When a nanosheet of Sb₂Se₂Te (+0.75% in-plane uniaxial strain perpendicular to the shortest lattice vector) is calculated with HSE06@PBE, the conduction band minimum below the vacuum level is 4.54 eV. When a nanosheet of MoWTe₃S is calculated with HSE06, the conduction band minimum below the vacuum level is 3.77 eV.